With DFT (r2SCAN), we obtain for the (010) surface plane of MoAl4 [Cm] a γ_surf of 1.60 J/m^2.

Calculations on the (111) surface plane of ZnZrNb2O8 [P2] with DFT (r2SCAN) yield a γ_surf of 1.22 J/m^2.